ordered TiW1.5Mo2.5Re2(1 1 2) slab (space group P4/mmm, tetragonal) by PBEsol -> specific surface energy 3.5 J m-2
Ta2MoO6 (space group P42/mnm), (001) surface by r²SCAN -> specific surface energy 1.6 J m-2
InTi2C MAX phase(10-10) slab by r²SCAN -> specific surface energy 1.9 J m-2
Cu2Se (space group P21/c), (100) surface by r2SCAN+rVV10 -> specific surface energy 0.2 J m-2
KSbTe2 (space group Fd-3m), (100) surface by r²SCAN -> specific surface energy 0.1 J m-2
ordered Si3Sb1.5As0.5(11-20) slab (space group R3m, rhombohedral) by r2SCAN+rVV10 -> specific surface energy 1.0 J m-2
AgCu3(0 0 1) slab (space group P4/nmm, tetragonal) by r²SCAN -> specific surface energy 1.0 J m-2
Ca3Sc4O8 (space group Cmcm), (001) surface by r²SCAN -> specific surface energy 1.1 J m-2
Co4Ge3Sb6Te3(10-11) slab (space group R-3, rhombohedral), non-spin-polarized by r²SCAN -> specific surface energy 0.8 J m-2
Bi3S4Cl (space group P21/m), (30-1) surface by r²SCAN -> specific surface energy 0.2 J m-2
MoO2F2 (space group R32), (0001) surface by r²SCAN -> specific surface energy 0.0 J m-2
Ga3Pt2(11-20) slab (space group P-3m1, trigonal) by r²SCAN -> specific surface energy 1.1 J m-2
GeSeS(1 1 -1) slab (space group Cc, monoclinic) by r²SCAN -> specific surface energy 0.2 J m-2
Sc2LuLaO6(2 1 1) slab (space group Pmc2_1, orthorhombic) by r²SCAN -> specific surface energy 1.3 J m-2
Mg8CuAg7Sb8 (space group C2), (010) surface by r2SCAN+rVV10 -> specific surface energy 0.7 J m-2
Al8Ir7Os(2 1 1) slab (space group Pm-3m, cubic) by PBEsol -> specific surface energy 2.8 J m-2
TaTiSr2O6(1 1 1) slab (space group Fm-3m, cubic) by r2SCAN+rVV10 -> specific surface energy 1.8 J m-2
HfCa2O4(1 1 1) slab (space group Pbam, orthorhombic) by r²SCAN -> specific surface energy 1.2 J m-2
Zn3Pt3TiHf2(1 0 1) slab (space group Pnma, orthorhombic) by r²SCAN -> specific surface energy 1.5 J m-2
In7Ge2P7(21-31) slab (space group R3m, rhombohedral) by r2SCAN+rVV10 -> specific surface energy 0.9 J m-2
zinc silicon arsenide (ZnSiAs2) (space group P-4m2, tetragonal), (0 0 1)-oriented surface by r2SCAN+rVV10 -> specific surface energy 0.9 J m-2
Ba2Si3O8 (space group P21), (101) surface by r²SCAN -> specific surface energy 1.0 J m-2
Hf4PtK4O12(01-12) slab (space group P-3m1, trigonal) by r²SCAN -> specific surface energy 1.0 J m-2
AlIn4Cd3(2 1 3) slab (space group I4/mmm, tetragonal) by r2SCAN+rVV10 -> specific surface energy 0.6 J m-2